DFT results

Compound, Space group, Case, Method, Remark, Result
NiCu, Pm-3m, -, DFT-LDA, -, average Fermi velocity 2.065 10⁵ m/s; highest spin moment of any atom 0.000 Bohr magnetons
TiSiO4 (titanium orthosilicate), "Cmmm, orthorhombic", -, GW (G₀W₀@PBE), -, calculated electronic band gap 2.77 eV
LuSi2NbO8, "I-4m2, tetragonal", +1.2% biaxial strain in the (100) plane, GGA-PBEsol, -, V/N 10.9 Å³ per atom
Cd2PbP2, "P-4m2, tetragonal", -, SCAN, -, D(E) averaged from about 0.2 eV below to about 0.2 eV above E_F 0.380 states/eV per atom
CoCdO2, R-3m, on the lattice of CoNiO2, GGA-PBE, -, average Fermi velocity 1.180 10⁵ m/s; spin polarization near the Fermi level -71.89 %; highest spin moment of any atom 2.472 Bohr magnetons
ordered Ge0.125Si0.875, "I-42m, tetragonal", -, GGA-PBEsol, -, stiffness matrix element C33 151.8 GPa; stiffness matrix element C44 72.99 GPa; Hill-averaged Poisson ratio 0.227; empirically estimated Vickers hardness 9.155 GPa; longitudinal sound velocity v_l (polycrystalline) 7.906 km s⁻¹; polycrystalline transverse sound velocity 4.699 km s⁻¹
GeS, -, "sheet, +1% biaxial strain in its plane", GGA-PBE, without LO-TO splitting, highest phonon wavenumber at q = 0 (without LO–TO splitting) 337 1/cm
PbZnTe2, "P-4m2, tetragonal", -, PBE+D3(BJ), without LO-TO splitting, highest phonon wavenumber at q = 0 (without LO–TO splitting) 162 1/cm